Computed values

With vdW-DF-cx, we obtain for Bi₂Te (space group P3̄m1) (using the Bi₂Se cell parameters) a computed band gap of 0.00 eV.
With WC, we obtain for FeCo₃PdNi₃ (space group P4̄m2) a computed band gap of 0.00 eV.
Measurements on CuBr (F-43m) find a band gap of 3.08 eV (direct). Calculations on NaCl-type copper monobromide with GW (G₀W₀@PBE) yield a computed band gap of 0.65 eV.
Experimentally, WS2 (R3m) has an optical gap of 2.07 eV (3R). With GW (G₀W₀@PBE), we obtain for rhombohedral tungsten(IV) sulfide a computed band gap of 1.49 eV.
Calculations on MgSnSeTe (space group P4/mmm) with HSE06 hybrid DFT yield a computed band gap of 0.00 eV.
With DFT (PBEsol), we obtain for ordered Ba₀.₅Sr₀.₅HfS₃ (space group P6̄m2) (remark: doubtful: the gap is so narrow that the bands may be crossed or inverted) a computed band gap of 0.02 eV.
With HSEsol, we obtain for TiSiC2 (space group Cm) (at 2 GPa) a computed band gap of 1.65 eV.
Calculations on ordered LiTa₀.₅Nb₀.₅O₃ (space group R3) with mBJ yield a computed band gap of 4.45 eV.
With SCAN, we obtain for Hf₂ZrNb₃N₆ (space group P3m1) a computed band gap of 0.00 eV.
Experimentally, HfSe2 (P-3m1) has a band gap of 1.13 eV. With r2SCAN meta-GGA, we obtain for CdI2-type hafnium(IV) selenide a computed band gap of 0.81 eV.
With GW (G₀W₀@LDA), we obtain for cubic perovskite rubidium trifluorozincate (space group Pm3̄m) (ε_biax = +2% in the (110) plane) a computed band gap of 7.42 eV.
Calculations on ordered NaTa₀.₅Nb₀.₅O₃ (space group R3̄) with DFT (PBE) yield a computed band gap of 2.27 eV.